We ran r2SCAN+rVV10 on the (100) surface of CuAlSe2 (P42/m) (ending in half a plane of Cu over Se, from the bulk band edges) and found that its electron affinity is 3.3 eV.

We ran r2SCAN on NaCl-type GaTe(110) surface (terminated by a half-occupied layer of GaTe, with GaTe beneath) and found that its outer atoms move out from slab middle (Ga) is -0.26 Å and its outer atoms move out from slab middle (Te) is 0.17 Å.

We ran HSE06 on a Ca_Al-Mg_Al pair in alpha-Al₂O₃ (remark: the host may rearrange around Ca_Al–Mg_Al(+2); shallow levels aren't counted) and found that its highest stable charge is 2 e.

We ran r2SCAN with HSE06 band edges on Al_Zn in wurtzite-derived Zn₃WN₄ (site 4b at 0.25 0.33 0.5) (remark: further charges may be stable) and found that its emission width at 300 K (hole capture at charge 0) is 0.47 eV.

We ran r2SCAN on the (10-1) surface of Ba2CaUO6 (P21/c) (ending in O over O) and found that its outer atoms move out from slab middle (O) is -0.36 Å.

When CaCuCrS₃(101̄) surface (No. 11) (Ca-terminated, with S beneath) is calculated with r2SCAN, the moment within spheres of topmost atoms (Cr) is 2.74 μB.

When Li_Mg in ordered MgSn₀.₅Ge₀.₅N₂ (No. 31) (in equilibrium with the phases into which the crystal would decompose) is calculated with r2SCAN with HSE06 band edges (remark: further charges may be stable), the formation energy with Fermi level at valence band top (charge +1) is 2.55 eV, the formation energy with Fermi level at valence band top (charge 0) is 2.18 eV and the formation energy with Fermi level at valence band top (charge -1) is 3.22 eV.

When Y₂P (No. 166) is calculated with r2SCAN+rVV10, the calculated layer band gap is 0.00 eV.

We ran r2SCAN on the (100) surface of LaSi3N5 (P212121) (ending in La (out of La2Si6) over N (out of 3 N), N, 2 N (out of 3 N), N, LaSi6 (out of La2Si6) and N, from the bulk band edges) and found that its electron affinity is 0.8 eV.

We ran r2SCAN on Ba₃GaO₅(110) surface (No. 140) (terminated by 2 O, with Ba₂Ga₂O₄ beneath) and found that its work function is 5.6 eV.

We ran r2SCAN on a random alloy of SrMo0.75Cr0.25O4 (I41/a) and found that its energy of formation is -2.7 eV/atom.

When PtTe₂ (No. 164) is calculated with r2SCAN+rVV10, the layer electron affinity is 4.13 eV, the layer thickness between outermost nuclei is 2.81 Å, the layer strain when freed is -2.0 %, the layer spacing in the crystal is 5.30 Å and the shortest contact between layers is 3.48 Å.